DFT results

CoFCl + F⁺ dissociation channel of isolated CoF2Cl⁺ by ωB97M-V//ωB97X-D3(BJ) (remark: not checked against measurements; a ground state's spin is unsure) → dissociation energy (T = 0 K) 8.39 eV
the gas-phase dissociation HfF(NMe2)⁺ → HfF + NMe2⁺ by ωB97M-V//ωB97X-D3(BJ) (remark: not checked against measurements; a ground state's spin is unsure; the ion is taken intact, though it has a lower isomer) → dissociation energy (T = 0 K) 6.05 eV
gas-phase dissociation TeH(SiMe3)⁺ → Te(SiMe3) + H⁺ by ωB97M-V//ωB97X-D3(BJ) (remark: not checked against measurements) → dissociation energy (T = 0 K) 8.26 eV
gas-phase dissociation SiMe2F⁻ → SiMeF + CH3⁻ by ωB97M-V//ωB97X-D3(BJ) (remark: not checked against measurements) → dissociation energy (T = 0 K) 3.39 eV